Computed values

* SnTaMg (P4/nmm): r2SCAN meta-GGA volume 21.0 Å³ per atom
* La2Ni3IrSi4 (P-4m2): r2SCAN meta-GGA volume 16.4 Å³ per atom